Calculated properties

crystal  system  method  result
non-polar orthorhombic (Pbcn) HfO2 with Ba on 6.25% of the cation sites and compensating vacancies on 3.12% of the O sites  clamped to the polar phase's (111) plane at +2% biaxial strain, in its own lowest orientation, one quasi-random Hf30Ba2O62 cell  r2SCAN+rVV10  mean qB(Ba) 1.56 e; mean qB(Hf) 2.72 e; mean qB(O) -1.36 e
HfO₂ in the antipolar Pbca structure, dual-substituted on the cation sublattice with 3.12% Ba and 3.12% W  no applied stress, one SQS realization with cell contents Hf₃₀BaWO₆₄  r2SCAN+rVV10  mean qB(Ba) 1.53 e; mean qB(Hf) 2.73 e; mean qB(W) 3.14 e; mean qB(O) -1.35 e